Computed values

4H-Ag (P63/mmc) was studied in r2SCAN meta-GGA, where its enthalpy of formation equals 0.00 eV per atom. Within r2SCAN meta-GGA, Co3Pt2Ga8 (Cmmm, no. 65) is found to have an enthalpy of formation of -0.35 eV per atom. Within r2SCAN meta-GGA, NaCuSe2 (Pnnm, no. 58) is found to have an enthalpy of formation of -0.60 eV per atom. Within HSE06+D3, Pb9TiO11 (P4) is found to have an enthalpy of formation of -1.37 eV per atom. TiVN2 (P4/mmm, no. 123) was studied in r2SCAN meta-GGA, where its enthalpy of formation equals -1.62 eV per atom. Ti3N2H (P-3m1) was studied in r2SCAN meta-GGA, where its enthalpy of formation equals -1.45 eV per atom. Within r2SCAN+rVV10, PtSn15Te16 (Im-3m, no. 229) is found to have an enthalpy of formation of -0.24 eV per atom. Within r2SCAN+rVV10, Ag24RuP7Te32 (P1, no. 1) is found to have an enthalpy of formation of 0.04 eV per atom.